[PBEsol] diamond cubic Si [Fd-3m], Bi migration by the vacancy mechanism, path: the lowest for long-range travel, on Si's site, paired with a vacancy of Si, charge -1 (remark: a change of spin could lower the barrier; the same calculation in r2SCAN missed its lab check): lowest principal value of the migration dipole tensor, P_saddle − ⟨P_ground⟩ with the ground state averaged over its orientations (positive when it dilates the lattice) = -12.0 eV, intermediate principal value of the saddle-point elastic dipole tensor relative to the orientation-averaged ground state (positive = expansive) = -7.2 eV, highest principal value of the activation elastic dipole tensor (saddle point minus orientation-averaged ground state, positive for expansion) = 0.9 eV
[r2SCAN] 4H-SiC [P63mc], Sb migration by the vacancy mechanism, path: the lowest for long-range travel within one plane, on Si's site, paired with a vacancy of Si, charge +1 (remark: a rival form or path lies close; the supercell may bias an open shell's anisotropy; not checked against measurements): lowest principal value of the migration dipole tensor, P_saddle − ⟨P_ground⟩ with the ground state averaged over its orientations (positive when it dilates the lattice) = 5.8 eV, intermediate principal value of the saddle-point elastic dipole tensor relative to the orientation-averaged ground state (positive = expansive) = 9.3 eV, highest principal value of the activation elastic dipole tensor (saddle point minus orientation-averaged ground state, positive for expansion) = 33.1 eV
[RPBE] CaF2-type CoSi2, migration of the In_Co–V_Co pair, path: the lowest for long-range travel (remark: not checked against measurements): lowest principal value of the migration dipole tensor, P_saddle − ⟨P_ground⟩ with the ground state averaged over its orientations (positive when it dilates the lattice) = 2.3 eV, intermediate principal value of the saddle-point elastic dipole tensor relative to the orientation-averaged ground state (positive = expansive) = 5.8 eV, highest principal value of the activation elastic dipole tensor (saddle point minus orientation-averaged ground state, positive for expansion) = 10.8 eV
[HSE06] Ge, tantalum diffusing interstitially, path: the lowest for long-range travel, charge +2 (remark: the same calculation in r2SCAN missed its lab check): lowest principal value of the migration dipole tensor, P_saddle − ⟨P_ground⟩ with the ground state averaged over its orientations (positive when it dilates the lattice) = 5.9 eV, intermediate principal value of the saddle-point elastic dipole tensor relative to the orientation-averaged ground state (positive = expansive) = 5.9 eV, highest principal value of the activation elastic dipole tensor (saddle point minus orientation-averaged ground state, positive for expansion) = 8.3 eV
[r2SCAN] GaN, migration of the As_N–V_N pair, path: the lowest for long-range travel, charge +1 (remark: a rival form or path lies close; not checked against measurements): lowest principal value of the migration dipole tensor, P_saddle − ⟨P_ground⟩ with the ground state averaged over its orientations (positive when it dilates the lattice) = -3.0 eV, intermediate principal value of the saddle-point elastic dipole tensor relative to the orientation-averaged ground state (positive = expansive) = 1.6 eV, highest principal value of the activation elastic dipole tensor (saddle point minus orientation-averaged ground state, positive for expansion) = 16.9 eV
[PBEsol] ZnO, hydrogen diffusing interstitially, path: the lowest for long-range travel, charge +1 (remark: a rival form or path lies close; not checked against measurements): lowest principal value of the migration dipole tensor, P_saddle − ⟨P_ground⟩ with the ground state averaged over its orientations (positive when it dilates the lattice) = -9.7 eV, intermediate principal value of the saddle-point elastic dipole tensor relative to the orientation-averaged ground state (positive = expansive) = -2.9 eV, highest principal value of the activation elastic dipole tensor (saddle point minus orientation-averaged ground state, positive for expansion) = -0.9 eV
[PBEsol] o-HfO2 [Pca21, No. 29], arsenic diffusing interstitially, path: the lowest for long-range travel along one line, charge -1 (remark: a rival form or path lies close; not checked against measurements): lowest principal value of the migration dipole tensor, P_saddle − ⟨P_ground⟩ with the ground state averaged over its orientations (positive when it dilates the lattice) = -18.0 eV, intermediate principal value of the saddle-point elastic dipole tensor relative to the orientation-averaged ground state (positive = expansive) = -3.5 eV, highest principal value of the activation elastic dipole tensor (saddle point minus orientation-averaged ground state, positive for expansion) = 7.0 eV
[r2SCAN] rocksalt TiC, fluorine diffusing interstitially, path: the lowest for long-range travel (remark: a rival form or path lies close; not checked against measurements): lowest principal value of the migration dipole tensor, P_saddle − ⟨P_ground⟩ with the ground state averaged over its orientations (positive when it dilates the lattice) = -6.1 eV, intermediate principal value of the saddle-point elastic dipole tensor relative to the orientation-averaged ground state (positive = expansive) = 10.1 eV, highest principal value of the activation elastic dipole tensor (saddle point minus orientation-averaged ground state, positive for expansion) = 11.3 eV
[HSE06] zincblende ZnS [F-43m, No. 216], migration of the Cl_S–V_S pair, path: the lowest for long-range travel, charge +1 (remark: a rival form or path lies close; not checked against measurements): lowest principal value of the migration dipole tensor, P_saddle − ⟨P_ground⟩ with the ground state averaged over its orientations (positive when it dilates the lattice) = 8.3 eV, intermediate principal value of the saddle-point elastic dipole tensor relative to the orientation-averaged ground state (positive = expansive) = 13.0 eV, highest principal value of the activation elastic dipole tensor (saddle point minus orientation-averaged ground state, positive for expansion) = 21.1 eV
[HSE06] GaP, fluorine diffusing interstitially, path: the lowest for long-range travel, charge -1 (remark: not checked against measurements): lowest principal value of the migration dipole tensor, P_saddle − ⟨P_ground⟩ with the ground state averaged over its orientations (positive when it dilates the lattice) = -6.0 eV, intermediate principal value of the saddle-point elastic dipole tensor relative to the orientation-averaged ground state (positive = expansive) = 3.3 eV, highest principal value of the activation elastic dipole tensor (saddle point minus orientation-averaged ground state, positive for expansion) = 3.3 eV
[PBEsol] Rh [Fm-3m], Pd migration by the vacancy mechanism, path: the lowest for long-range travel, on Rh's site, paired with a vacancy of Rh (remark: a rival form or path lies close; this method missed its lab check): lowest principal value of the migration dipole tensor, P_saddle − ⟨P_ground⟩ with the ground state averaged over its orientations (positive when it dilates the lattice) = -0.5 eV, intermediate principal value of the saddle-point elastic dipole tensor relative to the orientation-averaged ground state (positive = expansive) = 2.0 eV, highest principal value of the activation elastic dipole tensor (saddle point minus orientation-averaged ground state, positive for expansion) = 14.1 eV
[HSE06] bixbyite In2O3 [Ia-3, No. 206], calcium diffusing interstitially, path: the lowest for long-range travel, charge +2 (remark: not checked against measurements): lowest principal value of the migration dipole tensor, P_saddle − ⟨P_ground⟩ with the ground state averaged over its orientations (positive when it dilates the lattice) = -2.5 eV, intermediate principal value of the saddle-point elastic dipole tensor relative to the orientation-averaged ground state (positive = expansive) = 7.0 eV, highest principal value of the activation elastic dipole tensor (saddle point minus orientation-averaged ground state, positive for expansion) = 15.7 eV
[HSE06] beta-Si3N4 [P63/m, No. 176], potassium diffusing interstitially, path: the lowest for long-range travel along one line, charge +1 (remark: not checked against measurements): lowest principal value of the migration dipole tensor, P_saddle − ⟨P_ground⟩ with the ground state averaged over its orientations (positive when it dilates the lattice) = -0.6 eV, intermediate principal value of the saddle-point elastic dipole tensor relative to the orientation-averaged ground state (positive = expansive) = 0.6 eV, highest principal value of the activation elastic dipole tensor (saddle point minus orientation-averaged ground state, positive for expansion) = 0.6 eV
[PBEsol] anatase TiO2 [I41/amd], N migration by the interstitial mechanism, path: the lowest for long-range travel, charge +3 (remark: not checked against measurements): lowest principal value of the migration dipole tensor, P_saddle − ⟨P_ground⟩ with the ground state averaged over its orientations (positive when it dilates the lattice) = -5.8 eV, intermediate principal value of the saddle-point elastic dipole tensor relative to the orientation-averaged ground state (positive = expansive) = -0.1 eV, highest principal value of the activation elastic dipole tensor (saddle point minus orientation-averaged ground state, positive for expansion) = 4.8 eV
[PBEsol] AlN, arsenic diffusing interstitially, path: the lowest for long-range travel, charge -1 (remark: a rival form or path lies close; not checked against measurements): lowest principal value of the migration dipole tensor, P_saddle − ⟨P_ground⟩ with the ground state averaged over its orientations (positive when it dilates the lattice) = -4.3 eV, intermediate principal value of the saddle-point elastic dipole tensor relative to the orientation-averaged ground state (positive = expansive) = -3.5 eV, highest principal value of the activation elastic dipole tensor (saddle point minus orientation-averaged ground state, positive for expansion) = 11.8 eV
[HSE06] GaAs, chlorine diffusing interstitially, path: the lowest for long-range travel, charge +1 (remark: a rival form or path lies close; the same calculation in r2SCAN missed its lab check): lowest principal value of the migration dipole tensor, P_saddle − ⟨P_ground⟩ with the ground state averaged over its orientations (positive when it dilates the lattice) = -0.3 eV, intermediate principal value of the saddle-point elastic dipole tensor relative to the orientation-averaged ground state (positive = expansive) = 0.1 eV, highest principal value of the activation elastic dipole tensor (saddle point minus orientation-averaged ground state, positive for expansion) = 5.7 eV
[r2SCAN] β-Ga2O3 [C2/m], Ti migration by the vacancy mechanism, path: the lowest for long-range travel along one line, on Ga's site, paired with a vacancy of Ga, charge -2 (remark: not checked against measurements): lowest principal value of the migration dipole tensor, P_saddle − ⟨P_ground⟩ with the ground state averaged over its orientations (positive when it dilates the lattice) = -4.7 eV, intermediate principal value of the saddle-point elastic dipole tensor relative to the orientation-averaged ground state (positive = expansive) = 9.8 eV, highest principal value of the activation elastic dipole tensor (saddle point minus orientation-averaged ground state, positive for expansion) = 12.8 eV
[HSE06] C [Fd-3m], Co migration by the interstitial mechanism, path: the lowest for long-range travel, charge 0 (remark: a rival form or path lies close; the same calculation in r2SCAN missed its lab check): lowest principal value of the migration dipole tensor, P_saddle − ⟨P_ground⟩ with the ground state averaged over its orientations (positive when it dilates the lattice) = -26.1 eV, intermediate principal value of the saddle-point elastic dipole tensor relative to the orientation-averaged ground state (positive = expansive) = -3.6 eV, highest principal value of the activation elastic dipole tensor (saddle point minus orientation-averaged ground state, positive for expansion) = 23.5 eV
[r2SCAN] CuAu-I ordered In0.5Ga0.5As [P-4m2, No. 115], aluminum diffusing interstitially, an ordered alloy, path: the lowest for long-range travel within one plane, charge +3 (remark: not checked against measurements): lowest principal value of the migration dipole tensor, P_saddle − ⟨P_ground⟩ with the ground state averaged over its orientations (positive when it dilates the lattice) = -3.5 eV, intermediate principal value of the saddle-point elastic dipole tensor relative to the orientation-averaged ground state (positive = expansive) = -2.5 eV, highest principal value of the activation elastic dipole tensor (saddle point minus orientation-averaged ground state, positive for expansion) = -2.2 eV
[r2SCAN] alpha-Al2O3 [R-3c, No. 167], gallium diffusing interstitially, path: the lowest for long-range travel, charge +3 (remark: a rival form or path lies close; not checked against measurements): lowest principal value of the migration dipole tensor, P_saddle − ⟨P_ground⟩ with the ground state averaged over its orientations (positive when it dilates the lattice) = -6.1 eV, intermediate principal value of the saddle-point elastic dipole tensor relative to the orientation-averaged ground state (positive = expansive) = 7.0 eV, highest principal value of the activation elastic dipole tensor (saddle point minus orientation-averaged ground state, positive for expansion) = 29.8 eV
[RPBE] Ru, vacancy-mediated vanadium diffusion on the ruthenium sublattice, path: the lowest for long-range travel (remark: a rival form or path lies close; the same calculation in PBEsol missed its lab check): lowest principal value of the migration dipole tensor, P_saddle − ⟨P_ground⟩ with the ground state averaged over its orientations (positive when it dilates the lattice) = 0.2 eV, intermediate principal value of the saddle-point elastic dipole tensor relative to the orientation-averaged ground state (positive = expansive) = 1.1 eV, highest principal value of the activation elastic dipole tensor (saddle point minus orientation-averaged ground state, positive for expansion) = 10.7 eV
[PBEsol] AlAs, copper diffusing interstitially, path: the lowest for long-range travel, charge +1 (remark: not checked against measurements): lowest principal value of the migration dipole tensor, P_saddle − ⟨P_ground⟩ with the ground state averaged over its orientations (positive when it dilates the lattice) = -0.6 eV, intermediate principal value of the saddle-point elastic dipole tensor relative to the orientation-averaged ground state (positive = expansive) = -0.3 eV, highest principal value of the activation elastic dipole tensor (saddle point minus orientation-averaged ground state, positive for expansion) = -0.3 eV
[HSE06] monoclinic ZrO2 [P21/c, No. 14], silicon diffusing interstitially, path: the lowest for long-range travel within one plane, charge +4 (remark: not checked against measurements): lowest principal value of the migration dipole tensor, P_saddle − ⟨P_ground⟩ with the ground state averaged over its orientations (positive when it dilates the lattice) = -19.2 eV, intermediate principal value of the saddle-point elastic dipole tensor relative to the orientation-averaged ground state (positive = expansive) = 3.7 eV, highest principal value of the activation elastic dipole tensor (saddle point minus orientation-averaged ground state, positive for expansion) = 17.5 eV
[PBEsol] cubic BN, oxygen diffusing interstitially, path: the lowest for long-range travel, charge 0 (remark: not checked against measurements): lowest principal value of the migration dipole tensor, P_saddle − ⟨P_ground⟩ with the ground state averaged over its orientations (positive when it dilates the lattice) = -17.1 eV, intermediate principal value of the saddle-point elastic dipole tensor relative to the orientation-averaged ground state (positive = expansive) = 8.6 eV, highest principal value of the activation elastic dipole tensor (saddle point minus orientation-averaged ground state, positive for expansion) = 17.7 eV